Y6Ga6Se2S (space group C2/m)
functional: PET-MAD-S 1.6 (machine-learned potential)
cell volume per atom: 22.0 Å³/atom

MoNiGe (space group Pnma)
functional: PET-OMat-S (machine-learned potential)
cell volume per atom: 13.6 Å³/atom

V2RuSi2 (space group P4/mbm)
functional: PET-OMat-S (machine-learned potential)
cell volume per atom: 13.3 Å³/atom

Co3SiGe (space group Cm)
functional: PBEsol
cell volume per atom: 11.8 Å³/atom

Ni3ZnO7 (space group R-3)
functional: HSE06
cell volume per atom: 10.1 Å³/atom

CsRb2Na15As6 (space group P31m)
functional: PBEsol
cell volume per atom: 29.0 Å³/atom

Ta6Cu3Pd (space group Amm2)
functional: PBEsol
remark: doubtful: it relaxed to a cell whose proportions differ from the given one's by over 8%
cell volume per atom: 15.5 Å³/atom

ordered Ag2HgSi0.5Ge0.5S3Te (space group Pm)
functional: PBEsol
cell volume per atom: 23.8 Å³/atom